Computed values

1. tetragonal Sc₅SnBi₄ (I4/m), Pb incorporated on the Bi sublattice, 1 out of 12: LDA DOS near EF (about ±0.4 eV) 0.440 states/eV per atom
2. SrLaNiO4 (I4mm): HSE DOS near EF (about ±0.4 eV) 0.090 states/eV per atom, spin polarization near EF 100 %, largest local magnetic moment (spin contribution) 1.204 Bohr magnetons
3. tetragonal WPt₉In₂ (P4/mmm), neutral In-site vacancy, calculated in a cell of 24 atoms: r²SCAN DOS near EF (about ±0.4 eV) 0.626 states/eV per atom
4. hexagonal Ti₂AlN (P6₃/mmc), Pt incorporated on the Al sublattice, 12.5% Pt-doped: r2SCAN+SOC DOS near EF (about ±0.4 eV) 0.425 states/eV per atom
5. tetragonal TiPd₅Sb (P4/mmm), neutral Pd-site vacancy (10-fold site), calculated in a cell of 28 atoms: r²SCAN DOS near EF (about ±0.4 eV) 0.556 states/eV per atom
6. Hf3S2SeTe3 (Cm), neutral Te-on-S antisite (site 2 of 2), 27-atom cell: MS0 DOS near EF (about ±0.4 eV) 0.163 states/eV per atom
7. cubic TiMnRuSi (F4̄3m), Ga incorporated on the Si sublattice, 1 out of 8: HSE DOS near EF (about ±0.4 eV) 0.167 states/eV per atom, spin polarization near EF -87.52 %, total spin magnetic moment of the cell 8.914 Bohr magnetons, largest local magnetic moment (spin contribution) 1.580 Bohr magnetons
8. cubic Rb₂LaOsO₆ (Fm3̄m), Zr incorporated on the La sublattice, 1 out of 4: r²SCAN DOS near EF (about ±0.4 eV) 0.506 states/eV per atom
9. tetragonal BaCaSb (P4/nmm): optB88-vdW DOS near EF (about ±0.4 eV) 1.159 states/eV per atom
10. trigonal Ag₈CuIn₅ (P3m1), Pt incorporated on the Ag sublattice (site 2 of 8), 12.5% Pt-doped: LDA DOS near EF (about ±0.4 eV) 0.350 states/eV per atom
11. Nb3Rh (Pm-3n), Sb substituting for Rh, 1 in 8: GGA-PBEsol DOS near EF (about ±0.4 eV) 0.916 states/eV per atom
12. PtCu6 (R-3), neutral O interstitial, 28-atom cell: r²SCAN DOS near EF (about ±0.4 eV) 0.293 states/eV per atom
13. orthorhombic CaAu₂ (Imma), neutral interstitial O atom, calculated in a cell of 24 atoms: GGA-PBEsol DOS near EF (about ±0.4 eV) 0.299 states/eV per atom
14. orthorhombic Ta₅Nb₆Pd (Immm): HSEsol DOS near EF (about ±0.4 eV) 0.800 states/eV per atom
15. HfZr2Ti3N6 (P2/m), C substituting for N (next to 4 Ti and 2 Zr), 1 in 12: r²SCAN DOS near EF (about ±0.4 eV) 0.390 states/eV per atom
16. Nb₂AlC MAX phase, Hg incorporated on the Al sublattice, 1 out of 8: mBEEF DOS near EF (about ±0.4 eV) 0.379 states/eV per atom